When Ca$_{3}$TaNb$_{3}$N$_{8}$ [No. 166] is calculated with HSEsol, the electronic DOS in a window of about ±0.4 eV centered on the Fermi energy is 0.200 states/eV per atom.
When vanadium-site W in Ta$_{6}$VRu [No. 139] (site fraction 1/4) is calculated with vdW-DF3-opt1 (remark: doubtful: it includes the strain energy of another functional's geometry), the substitutional energy is -0.23 eV.
We ran GGA-PBEsol on Y$_{3}$Cu$_{4}$Zn$_{2}$ [No. 12] and found that its bulk modulus K is 84 GPa.
We ran GGA-PBEsol on the (010) facet of AgBi$_{2}$S$_{3}$Cl [No. 11] (7.9-Å-thick slab) and found that its nearest-neighbor distance averaged over all atoms is 2.535 Å, its distance between the top and bottom atomic planes of the slab is 6.813 Å and its min. internuclear distance is 2.377 Å.
We ran GGA-PBEsol on the (001) surface of AgAsS [Pnma] (8.9 Å film) and found that its work function is 4.75 eV.
When the (001) surface of OsAl2 [I4/mmm] (8.3 Å film) is calculated with sX-LDA, the calculated band gap E$_{g}$ is 0.00 eV.
When a neutral C vacancy in Hf2Nb2CN3 [P4/mmm] (32-atom cell) is calculated with r²SCAN, the mean outward NN displacement Δr around the defect is -0.009 Å and the maximum host-atom displacement is 0.021 Å.
We ran HSE on Ru-site Ni in MgLaRu$_{2}$Ge$_{2}$ [No. 99] (site fraction 1/8) and found that its electronic DOS in a window of about ±0.4 eV centered on the Fermi energy is 0.342 states/eV per atom.
When the (010) facet of La$_{3}$GaO [No. 12] (8.7-Å-thick slab) is calculated with HISS, the work function is 2.62 eV.
We ran r²SCAN+SOC on a neutral Ga vacancy defect (8-fold site) in BaMg$_{6}$Ga$_{4}$ [No. 187] (33-atom host supercell, chemical potentials taken from the elemental phases) (remark: doubtful: it includes the strain energy of another functional's geometry) and found that its energy of formation is 1.21 eV.
When Ti$_{2}$TaMoCo$_{8}$ [No. 25] is calculated with LDA, the electronic DOS in a window of about ±0.4 eV centered on the Fermi energy is 1.522 states/eV per atom and the maximum site-projected spin moment is 0.001 Bohr magnetons.
When a neutral Mg self-interstitial in MgNi$_{2}$O$_{5}$ [No. 20] (calculated in a cell of 32 atoms) is calculated with r²SCAN (remark: doubtful: the moment doesn't fit the electron count, so bands are partly filled on this k-mesh), the total spin magnetic moment of the cell is 0.667 Bohr magnetons and the maximum site-projected spin moment is 1.103 Bohr magnetons.
When Ta$_{2}$VO$_{6}$ [No. 12] is calculated with GGA-PBEsol, the calculated band gap E$_{g}$ is 0.22 eV.
We ran r²SCAN on the (110) surface of MoRh2Zn [P4/mmm] (3.9 Å film) and found that its calculated band gap E$_{g}$ is 0.00 eV.
When Bi substituting for Al (site 1 of 2) in D022 VAl3 [I4/mmm] (1 in 27) is calculated with BEEF-vdW (remark: doubtful: the average over energy may be far from the value at the Fermi level itself, and can even change the other way), the electronic DOS in a window of about ±0.4 eV centered on the Fermi energy is 0.444 states/eV per atom.
When V$_{4}$N$_{3}$ [No. 139] is calculated with r²SCAN, the lattice parameter along the a axis is 4.061 Å and the c is 7.960 Å.
We ran GGA-PBEsol on neutral antisite Ga on the Al sublattice (next to 3 P and 1 Sb) in Ga$_{4}$Al$_{2}$P$_{3}$Sb$_{3}$ [No. 156] (36-atom host supercell, chemical potentials taken from the elemental phases) and found that its energy of formation is 0.29 eV.
We ran OFR2 on the (101) facet of TiNi$_{3}$Zn$_{2}$ [No. 123] (10.5-Å-thick slab) (remark: doubtful: it includes the strain energy of another functional's geometry) and found that its surface energy γ is 2.13 J/m^2.
We ran GGA-PBEsol on V$_{2}$NbGa$_{2}$ [No. 127] and found that its average volume per atom is 14.6 Å³/atom.
We ran PBEsol+DMFT on the (100) surface of CaMnFeGe2 [I-4m2] (3.9 Å film) and found that its maximum long-time d-shell magnetic moment in the paramagnetic phase is 3.337 Bohr magnetons and its largest instantaneous d-shell magnetic moment is 3.518 Bohr magnetons.
When a Zr substitutional in hcp Fe [No. 194] (site fraction 1/36) is calculated with GGA-PBEsol (remark: doubtful: the cells may be in different spin or electronic states, so their differences needn't come from the stated change), the total spin magnetic moment of the cell is 1.466 Bohr magnetons.
When the (010) facet of KNaTl$_{2}$O$_{2}$ [No. 8] (5.3-Å-thick slab) is calculated with HISS, the IP is 3.85 eV.
We ran HSE on As-site Zn (3-fold site) in Cd$_{2}$GeAs$_{4}$ [No. 62] (site fraction 1/16) and found that its calculated E$_{LUMO}$ − E$_{HOMO}$ is 0.000 eV.
When Ni$_{8}$InSn$_{2}$ [No. 71] is calculated with r²SCAN, the lattice parameter along the a axis is 3.650 Å, the cell length b is 7.335 Å and the c is 11.02 Å.
We ran GGA-PBEsol on Cl-site F (site 1 of 2) in RbICl$_{6}$ [No. 12] (site fraction 1/24) (remark: doubtful: the cells may differ in a second way, such as a distortion that only some of them made, so their differences needn't come from the stated change) and found that its lattice parameter along the a axis is 9.542 Å, its cell length b is 8.528 Å, its c is 7.864 Å and its volume change per atom is 2.800 %.
We ran HSE on the (110) facet of ZrIrPdAl [No. 216] (9.0-Å-thick slab) and found that its calculated band gap E$_{g}$ is 0.00 eV.
We ran HSE on a neutral Nb vacancy defect (site 2 of 7) in Ta$_{3}$Nb$_{13}$ [No. 38] (32-atom simulation cell, Ta-rich chemical potentials) (remark: doubtful: it includes the strain energy of another functional's geometry) and found that its energy of formation is 2.81 eV.
We ran LDA on P substituting for N in Ca3MgN [Pm-3m] (1 in 7) and found that its electronic DOS in a window of about ±0.4 eV centered on the Fermi energy is 0.686 states/eV per atom.
When MnFe$_{3}$Pt [No. 42] is calculated with GGA-PBEsol (remark: doubtful: the cells may differ in a second way, such as a distortion that only some of them made, so their differences needn't come from the stated change), the net magnetic moment μ is 2.15 μ_B/atom.
When HgMoO$_{4}$ [No. 15] is calculated with DD-RSH-CAM, the calculated maximum bandgap in the neighbourhood of the Fermi energy is 4.269 eV and the calculated E$_{LUMO}$ − E$_{HOMO}$ is 4.269 eV.
When Al$_{3}$GaN$_{4}$ [No. 121] is calculated with r²SCAN, the average volume per atom is 10.7 Å³/atom.
When the (100) facet of La$_{5}$IrGa$_{2}$ [No. 55] (11.9-Å-thick slab) is calculated with HSE12s, the calculated band gap E$_{g}$ is 0.00 eV.